Ti5Rh [P4/mmm]
functional: r²SCAN
bulk modulus: 130 GPa

InP [P42/mnm]
functional: r2SCAN+rVV10
energy above hull: 79 meV/atom
cohesive energy: 3.37 eV/atom
density: 4.51 g/cm³
measured: InP (F-43m): cohesive energy = 3.26 eV per atom (heats of formation), density = 4.78 g/cm³ (single crystal, 298 K)